DFT results

in-plane diffusion of Ga in the Σ = 7 (321)[-111] symmetric tilt grain boundary of Au (fcc) by r²SCAN (remark: this method missed its lab check) → migration barrier of the pair of substitutional Ga and a vacancy on Au sites (along [-111]) 0.44 eV, migration barrier of the pair of substitutional Ga and a vacancy on Au sites (along [1-45]) 0.44 eV, migration barrier of the Ga interstitial or interstitialcy (along [-111]) 0.69 eV, migration barrier of the Ga interstitial or interstitialcy (along [1-45]) 0.72 eV